Calculated properties

At the r2SCAN+rVV10 level, a surface Si atom (bonded to 3 Si, and to Cl of the adsorbate; 0.4 Å below the adsorbate-free surface's top heavy atom; one of 2 alike) beside reacted TaCl5 (split into Cl4Ta (on Si) and Cl (on Si)) on bare Si(100), with buckled dimers (p(2×2)) (coverage 0.85 per nm²) (remark: other products may be lower) shows a shortest bond length Si-Si of 2.35 Å, a longest bond length Si-Si of 2.44 Å and a bond length Si-Cl (to the adsorbate) of 2.08 Å.
According to DFT-r2SCAN, a Zn atom (bonded to 4 O; 3.56 Å from the defect) at an O vacancy holding one H (charge -1; as H on metal; the missing O was bonded to 3 In and 1 Zn; nearest metals Zn at 1.7 Å, In at 2.0 Å, In at 2.3 Å, In at 2.3 Å and Zn at 3.0 Å) in InGaZnO4 with an amorphous structure (remark: such values missed their lab check; a learned potential made the glass; it may ionize in a larger cell; metals trap two of the electrons, and in HSE06 such forms are almost never as stable as charge +1) has a quadrupole coupling C_Q of ⁶⁷Zn of -12.7 MHz and a field-gradient asymmetry η of 0.48.
At the r2SCAN ΔSCF level, the Cu-Si pair (Cu_Zn–Si_Zn) in ZnO (charge +1, atom: O with 1 Si at 1.63 Å and 2 Zn at 2.03 to 2.04 Å, 1.6 Å from the defect) (remark: such values missed their lab check) shows a core-level O 1s binding-energy shift (relative to the perfect crystal) of 1.18 eV, an initial-state part of the O 1s shift (relative to the perfect crystal) of 0.71 eV and a final-state (screening) part of the O 1s shift (relative to the perfect crystal) of 0.47 eV.
At the rev-vdW-DF2 level, the surface reaction CH2N* → CH2* + N* on the Si-terminated IrSi(011) surface (axes b < a < c) (remark: this method missed its lab check) shows an activation barrier from the adsorbed reactant of 1.86 eV.
At the r2SCAN+rVV10 level, a shorted capacitor of polar (Pca21) Hf0.5Zr0.5O2 (001) between Co-ended CoSi2(001) electrodes (8 cation planes thick, ordered alloy, fluorite-type CoSi2 strained to fit the film, abrupt single-domain model, polarization counted from cubic fluorite, polarized from bottom to top, with one O vacancy in the outermost layer at the bottom interface, one per 53 Å², neutral cell, planes counted from the interface that the polarization points away from) (remark: not checked against measurements; the electrode is strained by up to 5.1%) shows a defect-induced band shift relative to the Fermi level in cation plane 7 of -0.01 eV and a defect-induced band shift relative to the Fermi level in cation plane 8 of 0.00 eV.
At the CCSD(T)//ωB97X-D3(BJ) level, the gas-phase dissociative electron attachment e⁻ + Rh(MeCp) → Rh + MeCp⁻ (remark: not checked against measurements; a ground state's spin is unsure; an atom's spin-orbit lowering may be too small) shows a thermochemical threshold energy at 0 K of 1.59 eV.
At the DFT-HSE06 level, the Cl-H pair (Cl_O–H_i) in α-Al2O3 (R-3c, No. 167) (charge +1, spin 1/2, about C1 symmetry, nucleus: O with 4 Al at 1.87 to 1.99 Å and 1 H at 2.00 Å, 2.0 Å from the atom with the most spin) (remark: this charge is never the stable one) shows an isotropic ¹⁷O hyperfine coupling a of -39.4 MHz, an axial ¹⁷O hyperfine coupling b (A∥ = a + 2b) of -10.5 MHz, a quadrupole coupling eQVzz/h of ¹⁷O of 2.21 MHz, a field-gradient asymmetry η of 0.49, a net spin on the atom (in its Voronoi cell) of 0.057 electrons and a net s spin on the atom (in its PAW sphere) of 0.005 electrons.
According to DFT (LDA), a parallel InSe bilayer along the AbbA BccB → AbbA CaaC sliding path (at +2% biaxial strain, sites lettered from the bottom, anions in capitals) (remark: not checked against measurements) has an energy of a shear domain wall (Frenkel-Kontorova model) of 0.729 eV/nm, an energy of a tensile domain wall (Frenkel-Kontorova model) of 1.185 eV/nm and a width of a tensile domain wall (Frenkel-Kontorova model) of 4.92 nm.
According to PBEsol on rescaled r2SCAN geometries, an additional F atom in a-Ti42Si8N50 (mean over cells, without zero-point energy) (remark: not checked against measurements; a most stable site has a host atom moved to another place, and a lower one may have been missed; for H in metallic glasses such barriers are mostly above the measured ones; a learned potential made the glass) has an activation energy of diffusion of 2.54 eV.
According to harmonic transition-state theory on RPBE//rev-vdW-DF2, cleavage of hydrogen from surface-bound CH2CC, with CHCC and H both staying adsorbed, on NbSi2(10-12) terminated by silicon (remark: the surface itself rearranges) has a log10 of the backward rate constant in s⁻¹ (300 °C, per site at unit coverages) of 3.7.
At the r2SCAN+rVV10//rev-vdW-DF2 level, ligand dissociation on Al/Ni-terminated NiAl(110) (*Ni(cyclo[CCHCHCHCH])(CH2CHCH2) → *Ni(CH2CHCH2) + *cyclo[CCHCHCHCH]) (remark: the same calculation in rev-vdW-DF2 missed its lab check) shows an activation barrier from the adsorbed reactant of 0.81 eV.
According to a mean-field microkinetic model on rev-vdW-DF2 (worse than guessing on published processes), two-step ruthenium thermal ALD on a Ru(0001) substrate with a (p-cymene)Ru(TMM)–O2 pulse sequence (doses: 10 Pa for 2 s then 100 Pa for 10 s, with 5 s purges, cymene: p-cymene, tmm: trimethylenemethane) (remark: this model missed its lab check; the model has no sink for the precursor's carbon, so any that stays limits growth; no sign that the precursor is stable; rests on which adsorbates are assumed to crowd each other; the precursor may go on decomposing, so the real window may end far lower; the film may be impure) has a highest temperature of the ALD window (scanned from 50 to 400 °C) of 400 °C.
According to DD-r2SCAN, As on the In site in bixbyite In2O3 (in its lowest form at each charge) (remark: not checked against measurements) has a lowest principal value of the elastic dipole (positive if it expands the crystal) (charge +2, Fermi level at the valence band top) of -12.9 eV, a middle principal value of the elastic dipole (positive if it expands the crystal) (charge +2, Fermi level at the valence band top) of -12.9 eV and a highest principal value of the elastic dipole (positive if it expands the crystal) (charge +2, Fermi level at the valence band top) of -6.0 eV.
At the LAK on r2SCAN geometries level, an In atom (bonded to 5 O; 3.66 Å from the defect) at interstitial H (charge -1; as a hydroxyl; nearest metals In at 2.4 Å, Zn at 2.5 Å, Zn at 2.6 Å, Zn at 2.8 Å and Zn at 2.9 Å) in In-Zn-O in the amorphous phase (In:Zn at. ratio 1:3) (remark: such values missed their lab check, which had only other elements; a learned potential made the glass; it may ionize in a larger cell; metals trap two of the electrons, and in HSE06 such forms are almost never as stable as charge +1; includes a lasting rearrangement of the glass) shows a quadrupole coupling C_Q of ¹¹⁵In of 133 MHz.
According to optB88-vdW//rev-vdW-DF2, SiBrI2(ads) → SiBrI(ads) + I(ads) on Si-terminated C54-phase TiSi2(111) (remark: not checked against measurements) has a reaction energy (each species adsorbed separately) of -0.15 eV.
According to r2SCAN + Kubo-Greenwood on PBEsol geometries, Ta lattice sites left vacant at random in Al3Ta (I4/mmm, No. 139) (D022 structure, 6.2 per 100 lattice sites, or 25% of the Ta sites, atoms at rest, averaged over directions) (remark: not checked against measurements; the true value may be far higher, owing to localization; may be somewhat high, as the method gives the perfect crystal a resistivity too; the host has few or slow carriers, so it may be off severalfold; spin-orbit coupling, which is left out, would probably raise it) has a residual resistivity of 303 μΩ cm and a residual resistivity per defect concentration of 48 μΩ cm per % of sites.
According to DFT-HSE06, Pb on Hf's site in monoclinic HfO2 (P21/c) (in its lowest form at each charge) (remark: the supercell may bias an open shell's anisotropy; not checked against measurements) has a change in formation energy at a hydrostatic volume change of -1.5% (charge +1, Fermi level at the valence band top) of 92 meV, a change in formation energy at a hydrostatic volume change of +1.5% (charge +1, Fermi level at the valence band top) of -102 meV, a change in formation energy at -2% biaxial strain in the (001) plane (charge +1, Fermi level at the valence band top) of 83 meV, a change in formation energy at +2% biaxial strain in the (001) plane (charge +1, Fermi level at the valence band top) of -160 meV, a change in formation energy at -1% strain under uniaxial stress along [100] (charge +1, Fermi level at the valence band top) of 9 meV and a change in formation energy at +1% strain under uniaxial stress along [100] (charge +1, Fermi level at the valence band top) of -17 meV.
At the LAK ΔSCF on r2SCAN geometries level, In-Ga-O in the amorphous phase (In:Ga at. ratio 1:1) (defect-free, quenched sample 3) (remark: such values missed their lab check; a learned potential made the glass) shows a change in the mean binding-energy difference O 1s less In 3d (relative to crystalline In2O3) of 0.01 eV and a change in the mean binding-energy difference O 1s less Ga 2p (relative to crystalline β-Ga2O3) of -0.17 eV.
At the RPBE//rev-vdW-DF2 level, Al(CH3)2F adsorbed on Rh(211) (remark: the same calculation in rev-vdW-DF2 missed its lab check; some starts fell apart, so it may be short-lived) shows an adsorption energy (negative if bound) of -1.30 eV and a formation energy (against Al(s), CH4(g), HF(g) and H2(g)) of -1.26 eV.
At the r2SCAN+rVV10 level, a surface Ni atom (bonded to H and 4 Si, and to Si of the adsorbate; 0.2 Å above the adsorbate-free surface's top heavy atom; one of 2 alike) beside intact adsorbed Si2H6 on bare NiSi(010), in the setting Pnma, whose b is the shortest axis (coverage 0.89 per nm²) (remark: the thin slab distorts; the surface is metastable, as it has a lower form; at best metastable, as a reacted form is lower) shows a bond length Ni-H of 1.60 Å, a shortest bond length Ni-Si of 2.26 Å, a longest bond length Ni-Si of 2.37 Å and a bond length Ni-Si (to the adsorbate) of 2.34 Å.
According to transition-state theory on optB88-vdW//r2SCAN+rVV10, the reaction SiH2I2 → SiH2I* + I* at a full inhibitor layer of butanethiol (bound by BuSH → C4H9S* + ½ H2; 6.1 per nm²), less one molecule per cell, on bare Cu(111) (1.48 nm² cell, gas at 10 Pa) (remark: not checked against measurements; the product can fall back, so it assumes a further step that takes 1 s; with estimated vibrations) has a log10 of the net rate per site in s⁻¹, ignoring competing reactions (250 °C) of -10.1, a log10 of the net rate per site in s⁻¹, ignoring competing reactions (400 °C) of -10.6 and a log10 of the net rate per site in s⁻¹, ignoring competing reactions (550 °C) of -10.8.
According to r2SCAN on HSE06 geometries, an interstitial Au atom in alpha-quartz SiO2 (charge 0, spin 1/2, about C1 symmetry) (remark: this charge is never the stable one) has a net spin on all the Au atoms of 0.41 electrons, a net spin on all the O atoms of 0.50 electrons and a net spin on all the Si atoms of 0.09 electrons.
At the ωB97M-V without VV10//ωB97X-D3(BJ) level, gaseous Ta(O)H (name: hydridooxotantalum) (remark: a ground state's spin is unsure) shows a dipole moment of 4.19 D.
According to rev-vdW-DF2//r2SCAN+rVV10, the etch step (*Ge)2(*SiH)GeH + H2O(g) → (*Ge)(*SiH)GeH(OH) + *GeH (H2O breaking the Ge-Ge back bond) on Si0.5Ge0.5(100)-(2×1) with one H per dimer atom (1.22 nm² cell) (remark: not checked against measurements; one random arrangement of the alloy) has an adsorption energy before reaction (negative if bound) of -0.21 eV and a reaction energy (from the separated reactants to the product) of 0.70 eV.